Simulation summary

With r²SCAN, we obtain for Tl2TiTe3O12 (C2) a conduction-band effective mass at 20° from the a axis of 0.60 m_e and an effective electron mass m*_e (⊥ to that direction) of 0.70 m_e.

With r²SCAN, we obtain for Hf2Rh5P (Pbam) a formation energy of -0.95 eV atom⁻¹.

With HSE, we obtain for Ra2UHfO6 (Fm-3m) a magnitude of the largest U magnetic moment within atomic spheres of 1.67 μ_B.

Calculations on BaGdB12 (P4/mmm) with r²SCAN yield an electronic DOS at the Fermi energy of 0.085 per eV per atom.

Calculations on Mg2Pd3Ga2 (C2/m) with r²SCAN yield a V_zz(Mg) of 0.43 ×10²¹ V/m², an electric field gradient asymmetry η at the magnesium nucleus of 0.31, a size of the Mg NMR quadrupolar coupling C_Q of 2.07 MHz, a highest pure quadrupole resonance frequency of magnesium of 0.611 MHz, a V_zz(Ga) of 5.22 ×10²¹ V/m² and an electric field gradient asymmetry η at the gallium nucleus of 0.26.

With r²SCAN, we obtain for Ca4ZrNb3N8 (R-3m) an electronic DOS at the Fermi energy of 0.31 per eV per atom.

Calculations on CuAlI2Br2 (C2) with r2SCAN+rVV10 yield an energy offset between the first and second valence bands of 0.00 eV.

Calculations on LaHg2 (P6/mmm) with r²SCAN yield a calculated band-gap energy of 0.00 eV.

With r²SCAN, we obtain for MgHfNiCu (F-43m) a number of 5d electrons per hafnium atom in filled states of 3.5, a barycentre of the filled part of the Hf 5d band referenced to the Fermi energy of -2.36 eV, a number of 3d electrons per nickel atom in filled states of 8.9, a barycentre of the filled part of the Ni 3d band referenced to the Fermi energy of -1.94 eV, a number of 3d electrons per copper atom in filled states of 9.7 and a barycentre of the filled part of the Cu 3d band referenced to the Fermi energy of -3.57 eV.

Calculations on La3Al2O7 (I4/mmm) with r²SCAN yield a number of 2p electrons per oxygen atom in filled states of 5.0 and a barycentre of the filled part of the O 2p band referenced to the Fermi energy of -6.40 eV.

Calculations on CuCdAlS3 (Cm) with r²SCAN yield a hole effective mass along b of 0.40 m_e, a hole mass 2° off the c-axis of 2.6 m_e and a hole effective mass at 2° from the a* axis of 29 m_e.

Calculations on Gd(SH)2Br (P21/m) with r2SCAN+rVV10 yield an intralayer hole effective mass of 0.91 m_e, a hole DOS mass m_dh of 1.2 m_e, a valence band effective density of states N_v at room temperature of 3.3e+19 cm⁻³, an energy separation to the next valence band of the same spin of 0.16 eV and an energy distance to the opposite-spin VBM of 0.06 eV.

With r²SCAN, we obtain for CuNiTe (F-43m) an electronic density of states N(E_F) with SO coupling of 0.51 per eV per atom.

With r2SCAN+U shifted to the HSE06 gap, we obtain for MgCrSi2O6 (C2/c) a lowest photon energy with direct absorption coefficient α_dir ≥ 1 μm⁻¹ of 3.23 eV, a calculated absorption onset relative to the band gap of 0.07 eV, a lowest photon energy with direct absorption coefficient α_dir ≥ 10 μm⁻¹ of 6.97 eV, an α_direct at λ = 589 nm of 0.00 per μm and an ideal solar conversion efficiency of a 0.5 micron thick PV cell without phonon-assisted absorption of 1.8 %.

With r²SCAN, we obtain for Y2GaSi (Amm2) a logarithmic derivative of the magnetic moment with respect to volume of -0.31 and a bulk modulus of elasticity of 82.2 GPa.

Calculations on BiNb3(PO4)6 (R3) with r2SCAN + spin-orbit coupling yield a valence-band spin splitting Δ_v of 0.00 meV and a conduction-band spin splitting of 0.00 meV.